{"formula": "monoclinic (P21/c) ZrO2 with Ge on 6.25% of the cation sites and uncompensated vacancies on 3.12% of the O sites", "case": "stress-free, one quasi-random Zr30Ge2O62 cell", "xc": "DFT-LDA", "remark": "not checked against measurements", "direction-averaged clamped-strain static permittivity": 20.1, "ε∞ (mean)": 5.44, "smallest principal component of the clamped static dielectric tensor": 17.4, "intermediate principal value of the clamped static dielectric tensor": 20.7, "largest principal low-frequency dielectric constant, clamped (fixed strain)": 22.1}
{"formula": "MgO", "sg": "Fm-3m", "case": "C on O's site, charge +3, spin 1/2, about Cs symmetry, nucleus: O with 1 C at 1.43 Å and 5 Mg at 2.11 to 2.41 Å, 1.43 Å from the atom with the most spin, mean of 2 alike", "xc": "DD-PBE0 on HSE06 geometries", "remark": "this charge is never the stable one", "isotropic ¹⁷O hyperfine constant A_iso [MHz]": -16.8, "axial component of the ¹⁷O hyperfine tensor, (A∥ − A_iso)/2 [MHz]": -18.1, "eQV_zz/h at the ¹⁷O nucleus [MHz]": -8.40, "Voronoi spin population of the atom [electrons]": 0.097}
{"formula": "bare Mo(110)", "case": "reaction MoCl5 → MoCl4* + Cl* at a full inhibitor layer of pinacolborane (bound by HBpin → BC6H12O2* + ½ H2; 2.6 per nm²), 1.54 nm² cell, gas at 10 Pa", "xc": "transition-state theory on optB88-vdW//r2SCAN+rVV10", "remark": "not checked against measurements; an unconfirmed saddle; each molecule is taken to wait as the bound ion; the adsorbed precursor is ionized, so this holds only at about one per cell; with estimated vibrations", "Arrhenius activation energy of the reaction from the adsorbed state at 400 °C [eV]": 1.71, "log k (base 10, k in s⁻¹) for the surface reaction from the adsorbed state at 400 °C": -0.8, "log10(r_fwd / s⁻¹) per site at 400 °C, reverse reaction neglected": -0.8}
{"formula": "dissociative ionization of gas-phase PdI2 by electron impact to give PdI⁺ + I + 2e⁻", "xc": "PBE0-D3(BJ)//ωB97X-D3(BJ)", "remark": "not checked against measurements; includes a large, rough spin-orbit shift; a ground state's spin is unsure", "thermochemical onset at 0 K [eV]": 10.29}
{"formula": "XeF2 on 4H-polytype SiC(0001) whose top Si atoms each carry one H", "case": "coverage 1.02 per nm², reacted: split into Xe (unbound), HF (with H from the surface, unbound) and F (on Si), 2 Xe-F bonds opened", "xc": "HSE06-D3//r2SCAN+rVV10", "remark": "not checked against measurements; other products may be lower", "ΔE_ads, reactive, from the gas phase (exothermic < 0) [eV]": -6.11}
{"formula": "an O vacancy near the interface of Al2O3 on GaN(0001)", "case": "2.9 Å into the amorphous Al2O3 from interface 2, the N face, (000-1), of GaN against Al2O3, at a site bonded to 3 Al", "xc": "hybrid DFT (HSE06)", "remark": "one site in one model; shallow levels aren't counted; includes a wider rearrangement of the stack; a lower structure may be missing", "preferred charge state in the p-type limit (Fermi level at the GaN VBM) [e]": 2, "stable charge state at the CBM of GaN [e]": 0.00}
{"formula": "otherwise H-covered Si(001)-2×1", "case": "reaction NH3(g) → NH2* + H* (dissociative adsorption) at the two atoms of one dimer (bare Ge and bare Ge), 2.36 nm² cell", "xc": "transition-state theory on r2SCAN+rVV10", "remark": "this method missed its lab check on barriers", "log10(rate/s⁻¹) per free site from the gas at 1 Torr, 400 °C": 2.5, "log10(rate/s⁻¹) per free site from the gas at 1 Torr, 600 °C": 2.5, "log10(rate/s⁻¹) per free site from the gas at 1 Torr, 800 °C": 2.5, "log10(rate/s⁻¹) per free site from the gas at 1 Torr, 1000 °C": 2.6, "log10 k_ads→TS (k in s⁻¹) at 400 °C": 4.4, "log10 k_ads→TS (k in s⁻¹) at 600 °C": 6.2}
{"formula": "added Ba atom in a-Si3N4", "case": "Fermi level in the centre of the gap", "xc": "HSE06 on r2SCAN geometries", "remark": "not checked against measurements; a learned potential made the glass; no lower charge was tried; the guest binds to a flaw of the glass in some cells", "thermodynamically stable charge state [e]": 0.00}